First-principles data

Cu<sub>2</sub>Ga<sub>3</sub>Hf<sub>2</sub>(001) [No. 63] was studied in r²SCAN, where its surface formation energy equals 1.6 J/m2.

Within r²SCAN, Rh<sub>5</sub>SiV<sub>2</sub> [No. 55] is found to have a formation energy of -0.6 eV atom⁻¹.

Cu<sub>2</sub>Y<sub>3</sub>(111) [No. 65] was studied in r²SCAN, where its surface formation energy equals 1.1 J/m2.

Within r²SCAN+rVV10, Cd4Te2SeS [I-42m] is found to have a mean atomic volume of 30 Å^3/atom.

Within DD-r²SCANH with spin-orbit coupling, Cu2MgSiSe4 [Pmn21] is found to have a theoretical bandgap energy of 2.3 eV.

Co<sub>Ga</sub> in Ag<sub>2</sub>Ga<sub>2</sub>S<sub>3</sub>Se [No. 5] was studied in r²SCAN, against HSE06's band edges, where its defect acceptor level above the valence band edge equals 0.80 eV, its deepest defect energy level (above the VBM or below the CBM, whichever is closer) equals 0.80 eV, its defect-related photoluminescence (PL) peak energy equals 1.08 eV and its classical carrier capture barrier ΔE<sub>b</sub> equals 2.01 eV.

Within r²SCAN, Er2Co2Sn [Immm] (remark: 4f moments left out) is found to have a maximum local moment m<sub>max</sub> of 1.31 μ_B, a volume magnetization μ<sub>0M</sub> of 0.18 T, a Fermi-level spin polarization magnitude of 44 % and a magnetic energy difference ΔE = E<sub>other</sub> − E<sub>FM</sub> (lowest-energy other order) of 20 meV per magnetic atom.

Within r²SCAN+rVV10, AgGaMg<sub>2</sub>Te<sub>4</sub>(101) [No. 121] is found to have a surface formation energy of 0.5 J/m2.

Al<sub>2</sub>MgN<sub>4</sub>Si [No. 31] was studied in HSE06, where its total magnetic moment per atom equals 0.0 Bohr magnetons per atom.

GdInO<sub>3</sub>(11-20) [No. 185] was studied in r²SCAN, where its ΔE<sub>ads</sub> of undissociated H<sub>2</sub> at the r²SCAN level equals -0.14 eV.

Within HSE06, MgSnP2 [I-42d] is found to have a theoretical bandgap energy of 2.1 eV.

Cd<sub>2</sub>HgO<sub>3</sub> [No. 12] was studied in r²SCAN (remark: no self-trapped carrier was found), where its hole self-trapping energy equals 0.00 eV.